Simulation summary

compound  space group  method  remark  CBM effective mass [mₑ]
Ga2B4As3Sb3  P3m1  vdW-DF-C09  -  0.16
orthorhombic CsRb4I5  Immm, orthorhombic  r2SCAN  -  0.35
trigonal BaSrSeSO8  P3m1, trigonal  PBEsol  -  0.72
GaSc2AlN4  Cm  PBEsol  -  0.39
orthorhombic Na4Ag2BrCl5  Cmmm, orthorhombic  mBEEF  -  0.41
monoclinic ZnHgSe2  Cm, monoclinic  SCAN  doubtful: the gap is so narrow that the bands may be inverted  0.03
tetragonal Zn5SeTe4  I-4, tetragonal  LDA  -  0.07
trigonal CdHgZnS3  P3m1, trigonal  r2SCAN  -  0.12